Calculated properties

Crystal & Symmetry & Case & Theory & Remark & Result \\
\hline
Ni$_5$Al$_3$ & Cmmm & 0.2 at.% excess Ni, with the a axis shorter than b & PBEsol + dilute-defect thermodynamics & the same calculation in r2SCAN missed its lab check on diffusion in compounds; a lower path may exist & effective activation energy for divacancy-mediated diffusion along the c axis at 300 °C (formation + migration) 3.55 eV; Q$_{eff}$ (Al interstitial, ∥ c, 300 °C), formation plus migration 5.74 eV \\
TiSi$_2$ & Fddd & 0.2 at.% excess Si, with a the shortest axis and c the longest & RPBE + dilute-defect thermodynamics & the same calculation in r2SCAN missed its lab check on diffusion in compounds; a lower path may exist & Q$_{eff}$ for b-axis diffusion via divacancies at 300 °C, E$_f$ + E$_m$ 4.68 eV \\
Pd2Si & P-62m & 0.2 at.% excess Pd & RPBE + dilute-defect thermodynamics & the same calculation in r2SCAN missed its lab check on diffusion in compounds; a lower path may exist; may depend on the cell's size; the crystal distorts easily, so it may depend on the cell & effective E$_a$ of diffusion by the divacancy mechanism at 300 °C, basal plane, sum of formation and migration energies 2.28 eV \\
OsSi & Pm-3m & 0.2 at.% excess Si & r2SCAN + dilute-defect thermodynamics & this method missed its lab check on diffusion in compounds; a lower path may exist; uses lower magnetic states in which it wasn't relaxed & effective activation energy for divacancy-mediated diffusion at 300 °C (formation + migration) 4.71 eV; E$_a$ = E$_f$ + E$_m$ for diffusion by the Os interstitial mechanism at 300 °C, effective value 10.64 eV \\